Relaxed structures from a DFT study of these cases:
- C on O's site with added H near the interface of amorphous Al2O3 on amorphous InGaZnO4
- C on O's site near the interface of amorphous Al2O3 on amorphous InGaZnO4

They can include metastable forms and reference structures, such as a clean host or a free molecule. Learned potentials proposed many of the starting structures, and made any amorphous part.

A periodic cell (Al52CGa20HIn20O157Zn20, net moment 1 μB), relaxed in r2SCAN:
271
Lattice="11 0 0 0 11 0 0 0 25.6374" pbc="T T T"
O 7.556 9.458 0.245
O 0.273 9.915 0.25
Ga 8.232 3.703 0.34
In 2.533 3.911 0.454
Zn 6.877 0.237 0.617
Zn 3.589 0.469 0.653
O 5.706 7.122 0.66
In 3.549 7.453 1.032
Ga 5.655 5.24 1.131
O 8.971 5.248 1.135
In 10.928 6.128 1.129
O 1.363 7.694 1.091
In 9.407 9.059 1.073
O 5.851 3.175 1.205
O 3.796 5.349 1.29
O 3.362 9.659 1.42
O 3.122 2.189 1.572
Zn 10.853 2.889 1.644
O 0.379 0.99 1.747
O 8.965 2.593 1.651
Zn 1.505 9.626 1.84
O 5.567 0.25 2.116
O 0.898 4.42 2.135
O 9.663 7.473 2.539
O 8.819 10.529 2.521
Ga 5.578 2.022 2.574
O 6.39 5.449 2.915
Zn 8.488 5.707 3.013
Ga 10.408 0.259 3.104
O 4.355 7.668 3.057
Ga 2.75 1.958 3.339
In 4.351 9.83 3.294
Zn 8.607 2.686 3.534
O 0.406 9.669 3.474
O 1.16 6.722 3.608
O 2.722 0.179 3.696
O 6.947 1.77 3.848
Ga 1.403 4.878 3.857
Ga 10.796 7.921 3.945
O 4.457 2.581 3.964
Zn 5.078 4.517 4.128
In 6.113 7.263 4.238
O 9.33 4.285 4.304
Zn 2.942 7.13 4.253
In 7.574 10.758 4.277
O 1.623 2.963 4.365
O 6.086 9.363 4.38
O 10.019 1.397 4.499
O 3.248 5.168 4.497
O 8.011 6.752 4.968
Zn 1.66 10.173 4.982
O 3.083 8.865 5.146
H 4.184 0.253 5.301
Zn 10.861 3.098 5.457
Ga 5.867 2.038 5.624
O 6.27 3.894 5.573
O 8.922 9.912 5.61
O 0.805 4.912 5.735
O 10.815 8.03 5.75
In 8.28 4.858 6.002
O 5.149 6.663 6.063
O 7.351 1.003 6.23
In 2.676 3.984 6.186
C 4.345 0.699 6.281
In 9.753 0.561 6.578
In 8.848 8.08 6.645
O 0.869 10.744 6.681
Zn 0.405 6.467 6.765
In 4.018 8.188 6.855
Zn 2.505 1.05 6.995
O 9.763 2.67 7.081
O 1.47 2.622 7.178
O 4.75 10.541 7.151
Zn 5.673 5.242 7.361
O 9.522 6.132 7.36
O 4.168 3.971 7.57
O 1.883 7.591 7.577
O 7.182 8.654 7.802
Ga 0.887 9.211 7.764
In 6.822 10.717 7.803
O 7.438 4.441 7.883
O 8.725 0.385 8.476
In 8.126 2.546 8.539
O 10.223 8.818 8.451
O 6.134 1.82 8.7
Ga 4.475 2.591 8.713
In 0.274 3.097 8.816
O 4.315 8.427 8.883
O 3.386 1.095 9.034
Zn 8.63 5.519 9.027
Ga 4.066 10.293 9.034
O 5.775 6.082 9.21
O 2.089 9.761 9.177
O 0.131 1.18 9.621
Zn 2.301 7.681 9.564
In 6.361 8.081 9.639
O 9.487 3.847 9.682
O 5.821 10.348 9.82
O 1.705 4.018 10.012
Zn 1.788 0.42 10.124
Ga 10.012 7.941 10.074
O 8.338 7.055 10.226
O 4.465 3.478 10.379
O 0.535 7.001 10.413
In 9.545 0.218 10.477
Ga 4.718 5.32 10.465
Zn 6.204 1.172 10.613
O 8.051 1.695 10.683
O 3.255 6.509 10.758
Ga 2.803 3.091 11.223
O 9.8 9.348 11.309
In 1.199 5.426 11.636
O 2.244 1.425 11.69
In 9.214 3.052 11.723
O 3.373 9.381 11.841
Zn 7.565 6.365 12.005
Ga 4.241 7.559 12.011
O 5.905 8.503 12.005
O 5.47 5.952 12.076
O 5.235 1.224 12.244
O 0.035 3.686 12.291
Zn 4.985 10.338 12.416
O 8.14 4.638 12.464
O 10.13 1.028 12.574
O 2.84 4.325 12.555
Ga 0.946 1.27 12.977
Ga 9.819 8.93 13.116
O 8.311 7.785 13.254
Ga 2.282 9.119 13.328
Zn 4.369 4.912 13.48
O 3.26 7.358 13.524
O 0.555 8.284 13.458
Ga 5.961 2.029 13.69
O 0.541 5.652 13.665
O 7.819 2.201 13.766
Ga 6.693 8.469 13.803
O 1.521 10.766 13.88
O 5.887 3.833 14.017
Al 0.082 4.016 14.099
Al 7.75 4.088 14.091
O 6.257 10.224 14.084
O 0.905 2.45 14.34
O 9.511 9.974 14.589
Al 0.635 7.004 14.698
In 9.328 1.088 14.768
O 9.437 3.819 14.853
O 7.46 5.607 15.061
O 3.111 9.256 15.104
O 5.727 7.632 15.24
Al 3.647 7.531 15.336
O 5.336 1.472 15.383
O 4.132 5.713 15.361
Al 1.939 10.465 15.625
O 10.201 7.274 15.664
Al 6.193 10.952 15.692
O 3.073 3.408 15.8
O 1.982 6.79 15.763
Al 5.829 5.727 15.854
O 0.682 4.273 16.032
Al 1.403 2.523 16.076
Al 2.461 5.057 16.082
Al 8.63 6.525 16.079
Al 9.819 9.023 16.093
O 7.843 0.32 16.224
O 2.257 1.012 16.301
O 8.166 8.29 16.345
Al 4.598 2.78 16.407
O 0.472 9.7 16.363
O 10.522 1.882 16.479
Al 9.797 3.578 16.672
O 5.739 4.127 16.785
O 5.52 9.774 16.803
Al 6.505 8.249 16.945
O 8.064 2.82 17.237
O 8.922 5.156 17.199
O 3.959 7.679 17.295
O 6.659 6.42 17.375
Al 7.274 4.332 17.635
O 2.727 10.184 17.705
Al 7.895 1.163 17.777
O 4.288 1.96 17.923
O 2.516 5.212 17.853
Al 4.181 9.326 17.853
O 1.533 2.597 18.046
Al 2.632 1.07 18.142
Al 0.989 9.606 18.074
Al 2.721 6.885 18.324
O 10.316 3.528 18.49
O 1.364 7.965 18.546
O 10.171 9.115 18.523
O 6.474 0.549 18.634
Al 10.877 1.802 18.64
Al 1.15 4.315 18.65
O 6.738 8.521 18.72
O 0.859 0.223 18.824
O 9.313 0.83 18.761
O 0.115 5.763 18.876
Al 9.453 5.066 19.207
Al 7.2 6.808 19.157
O 7.467 4.762 19.336
O 8.94 6.857 19.317
Al 10.693 7.455 19.261
Al 5.112 1.535 19.465
O 4.54 9.358 19.631
Al 9.468 10.31 19.648
Al 6.367 9.988 19.793
O 3.327 0.909 19.88
O 3.447 6.747 19.933
O 1.861 4.249 20.347
O 5.941 6.403 20.347
O 0.434 1.93 20.438
O 5.992 2.818 20.434
O 7.982 10.183 20.503
Al 0.959 0.212 20.715
Al 4.831 7.773 20.738
Al 6.145 4.637 20.792
O 2.052 9.767 20.835
O 5.556 0.371 20.867
O 9.762 4.725 20.932
Al 3.737 10.488 20.932
Al 2.937 5.484 21.05
O 0.099 7.491 20.99
O 10.433 10.375 21.077
Al 1.282 3.002 21.482
O 6.184 8.794 21.455
O 4.365 4.579 21.609
Al 6.593 1.673 21.81
Al 0.042 5.795 21.809
Al 1.652 8.184 21.774
O 3.6 8.239 21.997
O 1.809 6.282 22.148
Al 7.582 9.618 22.13
O 8.267 2.338 22.233
O 7.183 4.859 22.301
Al 8.867 4.197 22.385
O 0.992 0.485 22.524
O 2.684 2.465 22.493
O 0.399 3.966 22.635
O 3.846 10.925 22.735
Al 4.136 3.385 22.901
Al 10.595 10.252 22.871
O 6.969 0.1 22.989
O 9.043 9.074 22.982
O 5.617 2.443 23.097
O 9.772 5.945 23.083
Al 2.462 0.862 23.307
O 0.75 8.872 23.268
O 5.015 6.411 23.581
Al 4.133 7.877 23.62
Al 6.566 5.732 23.73
Al 5.332 10.791 23.703
Al 9.252 7.462 23.76
Al 8.696 1.725 23.862
O 9.987 0.529 24.178
O 9.278 3.541 24.208
O 7.564 7.143 24.206
O 5.348 9.093 24.25
Al 0.059 3.928 24.331
O 4.047 3.482 24.665
O 2.795 7.986 24.713
O 2.136 0.551 24.967
Al 5.694 2.646 25.002
Al 1.032 8.392 25.004
O 5.168 0.821 25.134
O 6.66 4.564 25.107
O 7.481 1.931 25.159
O 0.972 5.145 25.183
O 10.239 7.666 25.22
Al 6.542 8.193 25.224
O 0.533 2.578 25.359
Al 0.435 0.742 25.517

A periodic cell (Al52CGa20HIn20O157Zn20, net moment 1 μB), relaxed in r2SCAN:
271
Lattice="11 0 0 0 11 0 0 0 25.6374" pbc="T T T"
O 7.59 9.494 0.24
Ga 8.272 3.752 0.329
O 0.281 9.932 0.268
In 2.573 3.969 0.477
Zn 6.92 0.262 0.643
O 5.71 7.202 0.649
Zn 3.55 0.52 0.651
Ga 5.704 5.319 1.086
O 8.99 5.317 1.101
In 3.586 7.522 1.081
O 1.397 7.727 1.125
In 9.422 9.095 1.091
O 5.891 3.228 1.165
In 10.959 6.156 1.167
O 3.847 5.399 1.306
O 3.364 9.774 1.539
O 3.064 2.202 1.562
O 9.031 2.655 1.636
Zn 10.938 2.911 1.648
O 0.392 0.995 1.765
Zn 1.491 9.641 1.859
O 0.928 4.469 2.175
O 5.785 0.275 2.281
Ga 5.747 2.092 2.548
O 8.835 10.576 2.543
O 9.679 7.535 2.561
O 6.424 5.58 2.864
Zn 8.473 5.791 2.967
Ga 10.413 0.304 3.145
O 4.358 7.718 3.102
Ga 2.846 2.046 3.362
In 4.342 9.887 3.42
Zn 8.794 2.831 3.537
O 0.443 9.728 3.522
O 1.121 6.742 3.684
O 4.562 2.751 3.794
O 7.085 2.006 3.854
Ga 1.371 4.891 3.946
O 2.901 0.333 3.982
Zn 5.029 4.684 3.987
Ga 10.785 7.976 3.998
In 7.502 10.882 4.234
O 9.351 4.497 4.263
Zn 2.93 7.147 4.31
In 6.098 7.347 4.317
O 1.654 2.99 4.363
O 10.063 1.459 4.537
O 3.23 5.205 4.546
O 6.065 9.44 4.493
O 7.992 6.914 5.031
Zn 1.684 10.22 5.029
O 3.041 8.868 5.164
Ga 5.964 2.385 5.518
O 6.289 4.222 5.477
Zn 0.04 2.977 5.633
O 8.887 9.994 5.564
H 3.923 1.131 5.766
O 0.842 4.882 5.83
O 10.758 8.083 5.803
In 8.306 4.992 5.981
O 7.087 0.998 6.144
O 5.113 6.795 6.122
In 2.779 3.94 6.265
C 4.212 1.986 6.399
In 9.687 0.549 6.636
In 8.775 8.197 6.695
O 0.884 10.745 6.739
Zn 0.353 6.474 6.753
In 3.977 8.282 6.96
O 9.686 2.628 7.086
O 1.397 2.595 7.193
Zn 2.455 0.945 7.298
Zn 5.651 5.347 7.371
O 9.46 6.212 7.398
O 4.361 10.334 7.375
O 1.837 7.601 7.59
O 7.413 4.42 7.812
O 7.076 8.767 7.835
Ga 0.841 9.191 7.801
In 6.468 10.8 7.755
O 4.012 4.378 7.881
O 8.503 0.37 8.423
In 8.048 2.544 8.544
Ga 4.366 2.618 8.475
O 10.158 8.863 8.477
O 6.045 1.834 8.663
In 0.205 3.078 8.841
Zn 8.51 5.519 9.034
O 3.284 1.103 9.137
O 4.218 8.278 9.098
Ga 3.915 10.175 9.232
O 5.902 6.063 9.278
O 1.965 9.711 9.277
O 10.975 1.114 9.532
Zn 2.257 7.562 9.571
O 9.415 3.842 9.677
In 6.319 8.108 9.673
O 1.673 3.915 10.024
O 5.679 10.381 9.961
Zn 1.624 0.404 10.14
Ga 9.991 7.917 10.079
O 8.313 7.072 10.229
O 4.495 3.378 10.319
In 9.376 0.179 10.413
Ga 4.697 5.241 10.374
O 0.484 6.927 10.395
Zn 6.01 1.357 10.583
O 7.94 1.7 10.675
O 3.19 6.364 10.772
Ga 2.853 2.986 11.173
O 9.766 9.351 11.286
In 1.214 5.334 11.618
O 2.158 1.374 11.677
In 9.149 3.015 11.729
O 3.385 9.337 11.795
O 5.415 5.887 12.036
Zn 7.499 6.347 11.985
Ga 4.21 7.481 11.971
O 5.903 8.421 11.99
O 5.163 1.225 12.274
O 10.965 3.665 12.294
Zn 5.055 10.304 12.26
O 10.07 1.006 12.543
O 2.832 4.186 12.546
O 8.098 4.628 12.458
Ga 0.883 1.252 12.971
Ga 9.805 8.921 13.092
O 8.301 7.769 13.242
Ga 2.293 9.123 13.295
Zn 4.338 4.858 13.45
O 0.548 8.274 13.409
O 3.244 7.357 13.505
O 0.592 5.613 13.649
Ga 5.933 2.014 13.699
O 7.797 2.195 13.761
Ga 6.682 8.45 13.795
O 1.492 10.748 13.865
O 5.866 3.817 14.038
Al 0.053 4.001 14.092
Al 7.722 4.082 14.089
O 6.265 10.21 14.053
O 0.841 2.417 14.347
Al 0.647 6.993 14.647
O 9.505 9.968 14.566
In 9.31 1.084 14.764
O 9.411 3.824 14.856
O 7.44 5.601 15.059
O 3.096 9.25 15.09
O 5.718 7.623 15.236
O 4.113 5.704 15.339
Al 3.632 7.524 15.32
O 5.325 1.455 15.393
O 10.199 7.259 15.601
Al 1.918 10.455 15.606
Al 6.186 10.932 15.666
O 3.054 3.396 15.796
Al 5.806 5.72 15.849
O 1.967 6.788 15.75
O 0.663 4.263 16.027
Al 8.639 6.509 16.046
Al 9.819 9.003 16.048
Al 1.383 2.514 16.074
Al 2.443 5.053 16.07
O 7.832 0.316 16.216
O 2.229 0.998 16.299
O 8.175 8.268 16.343
Al 4.585 2.773 16.405
O 0.457 9.686 16.363
O 10.499 1.879 16.495
Al 9.782 3.58 16.674
O 5.72 4.125 16.79
O 5.522 9.762 16.794
Al 6.508 8.237 16.941
O 8.049 2.827 17.239
O 8.916 5.165 17.197
O 3.949 7.676 17.288
O 6.637 6.412 17.383
Al 7.261 4.346 17.631
O 2.724 10.18 17.714
Al 7.886 1.164 17.77
O 2.506 5.214 17.844
Al 4.18 9.323 17.848
O 4.275 1.954 17.924
O 1.524 2.597 18.044
Al 2.621 1.063 18.14
Al 0.98 9.602 18.076
Al 2.719 6.883 18.325
O 10.306 3.533 18.494
O 6.468 0.55 18.637
Al 10.866 1.804 18.632
O 1.363 7.962 18.552
O 10.179 9.114 18.557
Al 1.147 4.315 18.652
O 6.747 8.525 18.716
O 0.854 0.226 18.823
O 9.303 0.833 18.763
O 0.114 5.764 18.89
Al 9.45 5.068 19.217
Al 7.2 6.811 19.157
O 7.465 4.761 19.339
O 8.938 6.855 19.333
Al 10.691 7.458 19.275
Al 5.104 1.534 19.466
O 4.545 9.359 19.632
Al 9.467 10.318 19.657
Al 6.371 9.99 19.792
O 3.321 0.91 19.888
O 3.447 6.753 19.939
O 1.87 4.255 20.349
O 5.941 6.408 20.35
O 0.435 1.941 20.437
O 5.986 2.82 20.444
O 7.981 10.195 20.513
Al 0.963 0.222 20.711
Al 4.834 7.78 20.743
Al 6.149 4.642 20.788
O 2.053 9.776 20.846
O 5.555 0.372 20.873
O 9.768 4.73 20.946
Al 3.743 10.49 20.941
O 0.104 7.497 21.004
Al 2.942 5.491 21.058
O 10.434 10.39 21.084
Al 1.286 3.01 21.483
O 6.192 8.795 21.46
O 4.374 4.589 21.625
Al 6.597 1.675 21.81
Al 0.051 5.803 21.819
Al 1.658 8.194 21.778
O 3.605 8.26 22.008
Al 7.585 9.627 22.138
O 8.267 2.354 22.243
O 1.82 6.295 22.159
O 7.187 4.873 22.3
Al 8.869 4.208 22.392
O 0.991 0.502 22.522
O 2.689 2.477 22.502
O 0.424 3.986 22.644
O 3.854 10.945 22.753
Al 4.143 3.39 22.91
Al 10.603 10.266 22.873
O 6.979 0.116 22.998
O 9.056 9.095 22.991
O 5.612 2.422 23.114
O 9.787 5.962 23.098
Al 2.459 0.873 23.305
O 0.763 8.885 23.282
O 5.028 6.453 23.587
Al 4.147 7.921 23.634
Al 6.583 5.779 23.711
Al 5.341 10.84 23.724
Al 9.281 7.485 23.773
Al 8.709 1.741 23.867
O 9.996 0.543 24.191
O 9.298 3.558 24.206
O 7.582 7.186 24.196
O 5.366 9.139 24.25
Al 0.083 3.95 24.34
O 4.068 3.506 24.675
O 2.828 8.054 24.758
O 2.127 0.546 24.96
Al 5.713 2.663 25.009
Al 1.05 8.418 25.02
O 6.697 4.63 25.097
O 5.185 0.831 25.199
O 7.499 1.957 25.166
O 0.995 5.163 25.209
O 10.266 7.687 25.241
Al 6.568 8.245 25.207
O 0.547 2.591 25.36
Al 0.433 0.761 25.526

A periodic cell (Al52CGa20HIn20O157Zn20, charge +4, net moment 1 μB), relaxed in r2SCAN:
271
Lattice="11 0 0 0 11 0 0 0 25.6374" pbc="T T T"
Ga 8.318 3.635 0.135
O 7.543 9.499 0.245
O 0.298 10.06 0.161
In 2.626 3.949 0.523
Zn 3.716 0.253 0.603
Zn 6.875 0.273 0.617
O 5.685 7.196 0.69
O 9.055 5.144 1.034
Ga 5.717 5.295 1.041
In 10.952 6.071 1.042
In 9.395 9.109 1.031
O 5.804 3.204 1.134
In 3.546 7.479 1.081
O 1.323 7.71 1.095
O 3.858 5.38 1.365
O 8.962 2.497 1.518
Zn 10.842 2.715 1.484
O 3.239 9.677 1.658
Zn 1.353 9.679 1.796
O 3.383 2.276 1.975
O 5.439 0.22 2.061
O 0.95 4.246 2.115
O 0.686 1.022 2.297
Ga 5.271 2.017 2.367
O 9.62 7.401 2.449
O 8.838 10.48 2.579
O 6.47 5.549 2.831
Zn 8.464 5.676 2.813
O 4.43 7.608 3.143
Ga 2.11 1.775 3.179
Ga 10.354 0.214 3.298
Zn 8.441 2.779 3.302
In 4.372 9.754 3.397
O 0.39 9.605 3.52
O 1.16 6.612 3.613
O 6.639 2.021 3.694
Ga 10.733 7.777 3.842
Ga 1.332 4.767 3.879
Zn 5.036 4.91 3.974
O 3.03 0.43 4.189
O 9.226 4.314 4.245
Zn 2.98 7.004 4.311
In 6.201 7.428 4.343
O 9.569 1.425 4.431
O 1.393 2.858 4.441
O 6.156 9.523 4.438
In 7.673 10.957 4.443
O 3.205 4.98 4.455
O 8.07 6.977 5.033
O 4.17 2.198 5.104
O 3.09 8.786 5.133
C 3.769 0.913 5.226
Zn 10.575 3.039 5.343
Zn 1.309 9.432 5.282
Ga 6.059 2.475 5.442
O 6.237 4.266 5.401
H 4.521 0.212 5.589
O 10.832 8.006 5.65
O 0.794 4.81 5.819
O 9.021 10.1 5.814
In 8.303 5.078 5.947
O 5.069 6.714 6.047
O 6.816 1.006 6.149
In 2.648 3.722 6.159
Zn 0.399 6.439 6.74
In 8.839 8.223 6.738
O 0.986 10.525 6.845
In 4.022 8.226 7.004
In 10.014 0.418 7.101
O 9.851 2.532 7.099
Zn 2.686 0.602 7.285
O 1.749 2.311 7.34
Zn 5.623 5.239 7.356
O 9.501 6.231 7.364
O 4.218 3.858 7.5
O 4.251 10.273 7.502
O 1.857 7.564 7.616
O 7.475 4.377 7.73
O 7.016 8.699 7.748
In 6.428 10.752 7.837
Ga 0.916 9.126 8.093
O 8.419 0.347 8.474
In 8.056 2.522 8.55
O 10.156 8.844 8.503
O 6.018 1.8 8.681
Ga 4.337 2.555 8.777
In 0.312 3.019 8.752
Zn 8.622 5.452 9.008
O 4.246 8.179 9.132
O 10.953 0.934 9.226
O 3.373 0.994 9.213
O 5.841 5.967 9.197
O 1.98 9.647 9.503
Ga 3.926 10.026 9.525
O 9.5 3.784 9.624
Zn 2.293 7.403 9.596
In 6.373 8.022 9.65
O 5.791 10.27 9.918
O 1.659 3.958 10.005
Zn 1.615 0.481 10.083
Ga 9.963 7.893 10.133
O 8.303 7.007 10.189
O 4.427 3.445 10.413
O 0.466 6.892 10.354
In 9.387 0.187 10.452
Ga 4.756 5.265 10.475
Zn 6.12 1.177 10.611
O 7.96 1.749 10.642
O 3.228 6.341 10.851
Ga 2.771 3.079 11.261
O 9.723 9.328 11.285
O 2.115 1.435 11.625
In 9.177 3.026 11.737
In 1.145 5.367 11.671
O 3.511 9.41 11.719
Ga 4.3 7.502 11.995
O 5.984 8.414 12.028
O 5.479 5.898 12.077
Zn 7.571 6.389 12.059
O 10.116 0.991 12.306
O 5.221 1.2 12.264
O 0.02 3.624 12.329
O 8.176 4.662 12.466
Zn 5.109 10.294 12.475
O 2.763 4.242 12.646
Ga 0.85 1.272 12.922
Ga 9.841 8.989 13.117
Ga 2.327 9.158 13.23
O 8.372 7.795 13.277
O 0.577 8.317 13.373
Zn 4.353 4.835 13.482
O 3.256 7.436 13.462
O 0.413 5.672 13.632
Ga 6.021 2.01 13.668
O 7.892 2.203 13.711
O 1.538 10.784 13.772
Ga 6.762 8.457 13.859
O 5.914 3.81 13.987
Al 0.011 4.022 14.137
Al 7.743 4.122 14.092
O 6.331 10.224 14.092
O 0.579 2.291 14.399
Al 0.619 7.045 14.634
O 9.536 10.06 14.574
In 9.369 1.168 14.861
O 9.379 3.841 14.92
O 7.443 5.658 15.037
O 3.128 9.311 15.039
O 5.715 7.662 15.24
O 4.127 5.744 15.294
Al 3.636 7.577 15.294
O 5.375 1.488 15.355
Al 1.93 10.505 15.527
O 10.211 7.338 15.635
O 3.052 3.415 15.715
O 1.977 6.814 15.679
Al 6.229 10.978 15.697
Al 5.811 5.786 15.842
O 0.695 4.284 15.942
Al 2.459 5.081 16.017
Al 8.651 6.562 16.033
Al 1.359 2.542 16.07
Al 9.816 9.075 16.091
O 7.871 0.375 16.251
O 2.215 1.036 16.252
Al 4.602 2.818 16.33
O 8.15 8.324 16.297
O 0.485 9.749 16.303
O 10.488 1.934 16.616
Al 9.73 3.62 16.737
O 5.723 4.176 16.747
O 5.533 9.808 16.797
Al 6.503 8.277 16.944
O 8.914 5.227 17.209
O 8.033 2.897 17.293
O 3.934 7.727 17.253
O 6.635 6.452 17.387
Al 7.235 4.429 17.64
O 2.733 10.244 17.698
Al 7.898 1.23 17.801
O 4.278 1.993 17.84
O 2.496 5.256 17.789
Al 4.175 9.369 17.822
O 1.536 2.634 18.035
Al 0.996 9.658 18.004
Al 2.641 1.112 18.081
Al 2.703 6.926 18.281
O 10.329 3.591 18.527
O 1.367 8.034 18.529
O 10.16 9.164 18.451
O 6.464 0.602 18.622
Al 10.869 1.842 18.611
Al 1.159 4.363 18.632
O 6.742 8.569 18.714
O 0.841 0.248 18.815
O 9.297 0.897 18.814
O 0.13 5.815 18.888
Al 9.459 5.128 19.232
Al 7.213 6.865 19.162
Al 10.704 7.51 19.241
O 7.457 4.848 19.348
O 8.953 6.918 19.345
Al 5.088 1.607 19.38
O 4.542 9.427 19.618
Al 9.484 10.343 19.613
O 3.352 0.972 19.83
Al 6.381 10.055 19.752
O 3.437 6.806 19.894
O 5.91 2.94 20.339
O 1.91 4.287 20.303
O 5.94 6.498 20.363
O 0.484 1.924 20.501
O 8.003 10.173 20.477
Al 0.976 0.235 20.665
Al 4.803 7.843 20.71
Al 6.126 4.739 20.761
O 5.594 0.472 20.857
Al 3.786 10.584 20.889
O 9.765 4.743 20.956
Al 2.94 5.55 21.022
O 0.128 7.552 20.969
O 2.093 9.887 20.95
O 10.474 10.411 21.055
Al 1.345 3.065 21.442
O 6.117 8.89 21.48
O 4.359 4.665 21.634
Al 6.51 1.852 21.662
Al 0.046 5.831 21.806
Al 1.678 8.188 21.765
O 3.583 8.204 22.013
O 1.808 6.305 22.139
Al 7.588 9.59 22.076
O 8.183 2.337 22.156
O 7.171 4.885 22.279
O 2.722 2.436 22.435
Al 8.839 4.163 22.369
O 0.494 3.996 22.62
O 3.925 10.924 22.7
Al 10.515 10.101 22.789
O 0.944 0.446 22.911
Al 4.108 3.445 22.885
O 9.027 8.974 22.885
O 7.085 0.083 23.046
O 5.588 2.483 23.059
O 9.831 5.975 23.103
Al 2.595 0.873 23.301
O 0.735 8.818 23.261
Al 8.382 1.359 23.65
Al 4.13 7.893 23.636
Al 6.572 5.757 23.704
O 5.008 6.425 23.691
Al 5.4 10.785 23.657
Al 9.251 7.44 23.765
O 9.78 0.347 24.006
O 9.284 3.606 24.114
O 7.57 7.148 24.24
Al 0.059 3.849 24.274
O 5.347 9.118 24.257
O 4.016 3.474 24.669
Al 0.476 0.658 24.79
O 2.819 8.079 24.782
Al 5.695 2.672 24.949
O 2.321 0.672 25.01
Al 1.031 8.418 24.991
O 5.206 0.82 25.094
O 7.457 1.937 25.077
O 6.679 4.583 25.079
O 1.016 4.997 25.208
O 10.236 7.723 25.234
Al 6.538 8.218 25.217
O 0.4 2.39 25.261
